Simulation summary

NiCu4Al5 [P4/mmm, no. 123] was studied in GGA-PBEsol, where its density of states within about 0.2 eV of the Fermi energy equals 0.230 states/eV per atom. Ti8LiPtCu2 [C2/m, no. 12] was studied in MACE-MPA-0 (machine-learned potential), where its Voigt–Reuss–Hill shear modulus equals 52.21 GPa, its Hill-averaged Young's modulus equals 137.9 GPa, its highest Γ-point phonon frequency of the simulation cell equals 381.4 cm-1, its Ti4LiCu–Ti4PtCu mixing energy (Cmmm endmembers as reference) equals 6.567 meV/atom, its νH equals 0.321 and its longitudinal sound velocity vl (polycrystalline) equals 5.574 km s⁻¹. MgCdZn2Te4 [I-4, no. 82] was studied in r2SCAN meta-GGA, where its electron effective mass equals 0.13 mₑ. Within HSE06+BSE, K3ClBr2 [P-3m1] (at 1.5 GPa) is found to have a real part of the complex refractive index at 589 nm with excitonic effects of 1.791.